Calculated properties

DFT-PBEsol gives Hf2GeSiO8 in I-4, #82 a volume of 10 Å³/atom.
rSCAN gives SrRh4P3 in P4/mmm, #123 a density of states within about 0.2 eV of the Fermi level of 0.328 states/eV per atom.
DFT-PBEsol predicts that MgCdS2 in Amm2, #38 has a shear modulus (Hill average) of 10.73 GPa, a Young's modulus (Hill average) of 28.51 GPa, a Poisson's ratio (Hill average) of 0.328, a longitudinal speed of sound in a polycrystal of 3.535 km/s and a transverse speed of sound in a polycrystal of 1.788 km/s.
DFT-PBEsol gives GaBAs2 in R3m, #160 a bulk modulus of 92 GPa.
hybrid DFT (HSE06) gives Cd2HgC3N6 in C2/m, #12 a calculated band gap of 2.5 eV.
DFT (r2SCAN) predicts that NaVCoP2 in I-4m2 has a density of states within about 0.2 eV of the Fermi level of 0.479 states/eV per atom, a spin polarisation near the Fermi level of 11.38 % and a largest spin moment on one atom of 0.962 μB.
r²SCAN+rVV10 predicts that NiGeO3 in R32, #155 (R32-type order, 88% pairs of dissimilar atoms) (remark: not the ground state; doubtful: it includes the strain energy of another functional's geometry) has a formation energy of -1.6 eV/atom.
DFT-PBEsol predicts that Zn2In2GaGe in P-1, #2 (P-1-type order, 33% pairs of dissimilar atoms) has a formation energy of 0.1 eV/atom.
MGGAC gives a nanosheet of USbAsO6 (biaxial in-plane strain ε = +3%) (remark: doubtful) an electron affinity of 5.0 eV.
WC predicts that LaPtBiO in P4/nmm, #129 has a density of states within about 0.2 eV of the Fermi level of 0.481 states/eV per atom.
r²SCAN+rVV10 predicts that CSe2 in Pa-3 has a density of 3.207 g/cm³, a mean distance to the nearest neighbour of 1.692 Å, a lattice constant a of 7.061 Å and a shortest distance from C to another atom of 1.692 Å.
hybrid DFT (HSE06) gives Pb2KCuS2F2 in P-4m2, #115 (at the lattice parameters of Pb2AgCuS2F2) (remark: doubtful) a hole mass (harmonic mean over directions) of 0.774 m_e.